First-principles data

hexagonal Mn₂C [P6₃/mmc, No. 194] by RPA@r2SCAN -> formation energy per atom -0.03 eV atom⁻¹